First-principles data

When ZnHgCd2S4 in I-42m, #121 is calculated with hybrid DFT (HSE06), the hole mass (harmonic mean over directions) is 0.337 m_e.
We ran mBEEF on Nb2LiKO6 in R3, #146 (remark: doubtful) and found that its hole mass (harmonic mean over directions) is 1.712 m_e.